First-principles data

Compound  Symmetry  Case  measured  Theory  Electron affinity [eV]
delta-GaSe  P63mc  sheet, 1 layer  GaSe (phase not stated): electron affinity 3.35 eV  rev-vdW-DF2  4.1